Calculated properties

DFT-r2SCAN run on TiAu2Ga (space group P4/mmm), neutral vacancy on the Au sublattice, simulation box of 32 atoms finished: DOS near EF (about ±0.4 eV) = 0.515 states/eV per atom, spin polarization P close to the Fermi level = 16.46 %, net spin magnetisation per cell = 8.081 μ_B, maximum local spin moment = 0.792 μ_B
DFT-PBEsol run on CsRu2As2 (space group I4/mmm) finished: DOS near EF (about ±0.4 eV) = 0.730 states/eV per atom, Hill shear modulus = 22.80 GPa, VRH-averaged elastic modulus E = 58.09 GPa, C11 = 65.82 GPa, C12 = 32.91 GPa, C13 = 34.98 GPa
DFT-HSE06 run on Zr4NbAu3 (space group P4/mmm), W replacing Nb, on 1 of 4 sublattice sites finished: DOS near EF (about ±0.4 eV) = 0.875 states/eV per atom
DFT (LDA) run on VWGeSi3 (space group P4mm), Sb substituting for Ge, 1 in 4 finished: DOS near EF (about ±0.4 eV) = 0.312 states/eV per atom
SOGGA run on Ti3Fe8Pt (space group P3m1), neutral Ti vacancy (next to 12 Fe, 3 Pt and 1 Ti), 36-atom cell (remark: doubtful) finished: DOS near EF (about ±0.4 eV) = 1.127 states/eV per atom, spin polarization P close to the Fermi level = -15.02 %, net spin magnetisation per cell = 42.43 μ_B, maximum local spin moment = 2.204 μ_B
DFT-HSE06 run on ZrCuAl (space group P31m), neutral vacancy on the Zr sublattice, simulation box of 27 atoms finished: DOS near EF (about ±0.4 eV) = 0.430 states/eV per atom
DFT-HSE06 run on CaPd2GeSi (space group I4mm) finished: DOS near EF (about ±0.4 eV) = 0.418 states/eV per atom
r2SCAN+rVV10 run on Ni3Au2CuSn6 (space group P-3m1) finished: DOS near EF (about ±0.4 eV) = 0.404 states/eV per atom